DFT results

According to r2SCAN+rVV10, Ca5Al2Bi6 (Pbam, no. 55) has a volume of 31 Å³/atom.